DFT results

- Mn3Ga (P21/m), Pb substituting for Ga, 1 in 8: DFT-r2SCAN (remark: doubtful: the cell isn't fully relaxed) substitution energy 1.26 eV
- orthorhombic Al8Ir4CuFe (Pmmm): DFT-r2SCAN formation energy -0.67 eV/atom
- β-Mn-type Al2Mo3C, Hg at the Al position, 1/8 substitution: DFT-HSE06 density of states within about 0.4 eV of the Fermi level 0.460 states/eV per atom
- rhombohedral RhNb7 (R-3m), neutral antisite Rh on the Nb sublattice (site 1 of 3), in the niobium-rich limit, using a cell of 32 atoms: DFT-r2SCAN formation energy 0.88 eV
- tetragonal manganese(II) dicyanamide (MnC4N6) (P4_2/mnm), P at the N position (next to 1 C), 1/24 substitution: mBEEF (remark: not the ground state) net spin moment of the cell 20 μB, largest spin moment on one atom 4.573 μB
- orthorhombic Pb3Fe2V (Cmmm): PET-OMat-S (machine-learned potential) shear modulus (Hill average) 41.88 GPa, Young's modulus (Hill average) 100.5 GPa, highest zone-centre vibration of the computed cell 256.7 cm⁻¹, Poisson's ratio (Hill average) 0.200, longitudinal speed of sound in a polycrystal 3.263 km/s, transverse speed of sound in a polycrystal 1.998 km/s
- rhombohedral BiNb9S17 (R3m): r2SCAN+D3(BJ) density of states within about 0.4 eV of the Fermi level 0.459 states/eV per atom
- monoclinic BiLa2SbO8 (C2): DFT-r2SCAN volume 14.4 Å³/atom
- tetragonal Sc5Sb4Te (I4/m): DFT-PBEsol volume 24.5 Å³/atom
- monoclinic Ge3Si11 (Cm): GFN1-xTB (tight binding) shear modulus (Hill average) 43.58 GPa, Young's modulus (Hill average) 111.1 GPa, Poisson's ratio (Hill average) 0.275, Vickers hardness (empirical estimate) 6.580 GPa
- trigonal ordered AlP0.75As0.25 (P3m1), Si at the As position, 1/4 substitution: r2SCAN+rVV10 (remark: doubtful: the moment doesn't fit the electron count, so bands are partly filled on this k-mesh) net spin moment of the cell 0.556 μB, largest spin moment on one atom 0.098 μB
- NbVMo3 (Cmcm), (110) surface, 8.5 Å film: r2SCAN+rVV10 work function 4.29 eV
- RbICl (Cmcm): DFT-HSE06 formation energy -1.32 eV/atom
- tetragonal ZnCrZr2 (P4/mmm): DFT-PBEsol formation energy -0.05 eV/atom
- rhombohedral ordered Ag3In0.5Al0.5 (R-3), neutral antisite In on the Al sublattice, periodic cell with 32 atoms: DFT-HSE06 density of states within about 0.4 eV of the Fermi level 0.233 states/eV per atom
- cubic Cu4PdTa (F-43m), neutral antisite Pd on the Ta sublattice, 24 atoms per supercell, pure elements as reference: MS0 (remark: doubtful: it includes the strain energy of another functional's geometry) formation energy 0.59 eV
- TaIrCu3Ni (R3m): MS-PBEl theoretical band gap 0.00 eV
- tetragonal IrTi3O (I4/mcm), neutral O vacancy, periodic cell with 30 atoms: r2SCAN+D3(BJ)-ATM density of states within about 0.4 eV of the Fermi level 0.741 states/eV per atom
- trigonal ordered K0.25Na1.75O (P3m1): DFT-HSE06 theoretical band gap 1.73 eV
- monoclinic GeSi2N4 (P2_1/m), Ga at the Si position (site 2 of 2), with 12.5% gallium: DD-r2SCANH theoretical widest gap near the Fermi level 3.670 eV, net spin moment of the cell 1 μB, largest spin moment on one atom 0.527 μB
- SnWMoS6, neutral S vacancy (next to 1 Mo and 2 Sn) in a sheet, 27-atom cell: DFT-r2SCAN height between the outermost atoms 3.206 Å, mean outward shift of the defect site's first shell of neighbours 0.251 Å, largest shift of a host atom 0.653 Å
- monoclinic Zr3C2O (C2/m), (0 1 0) surface, slab thickness = 9.8 Å: HISS (remark: doubtful: it includes the strain energy of another functional's geometry) surface energy 2.55 J/m2
- orthorhombic FeSrN2 (Cmce): optPBE-vdW density of states within about 0.4 eV of the Fermi level 0.666 states/eV per atom
- cubic PbAlPd (F-43m): DFT-PBEsol density of states within about 0.4 eV of the Fermi level 0.339 states/eV per atom
- Ni2MgSi2, slab cut parallel to the (100) plane, slab thickness of about 11 Å, surface indexed in the ordered cell: DFT (LDA) density of states within about 0.2 eV of the Fermi level 0.454 states/eV per atom
- cubic GaCoIrSc (F-43m), (1 1 0) surface, slab thickness = 12.9 Å: DFT-HSE06 (remark: doubtful: it includes the strain energy of another functional's geometry) surface energy 2.12 J/m2
- tetragonal ZrHf4CN4 (I4mm), S at the N position (site 1 of 4), 1/20 substitution: DFT-r2SCAN (remark: doubtful) substitution energy 2.58 eV
- tetragonal Co2CaBP (I4mm), (1 0 0) surface, slab thickness = 7.2 Å: HSE12s theoretical band gap 0.00 eV
- B8 aluminium arsenide, B at the Al position, 1/18 substitution: BEEF-vdW (remark: doubtful: it includes the strain energy of another functional's geometry) substitution energy 2.35 eV
- monoclinic Mo3Se3STe2 (Cm): r2SCAN+rVV10 mean distance from S to its 3 nearest neighbours 2.421 Å, mean distance from Se to its 3 nearest neighbours 2.536 Å
- 2H-TaLiS2, Na at the Li position, 1/8 substitution: HSE06@PBE theoretical widest gap near the Fermi level 1.060 eV, theoretical gap between filled and empty levels 1.060 eV
- pyrochlore gadolinium stannate, Ge at the Sn position, 1/8 substitution: DFT-r2SCAN net spin moment of the cell 56 μB, largest spin moment on one atom 6.751 μB